DFT results

When 2H-YCuO2 [P6_3/mmc] is calculated with DFT (PBEsol), the bulk modulus B is 127 GPa. We ran DFT (PBEsol) on CsCl-type TaW and found that its bulk modulus B is 267 GPa.